Simulation summary

Formula & Space group & Case & Functional & Volume per atom [Å³/atom] \\
\hline
BaSr$_5$SSe$_3$Te$_2$ & No. 8 & [100] axis strained uniaxially by -0.8% & r²SCAN+D4 & 33 \\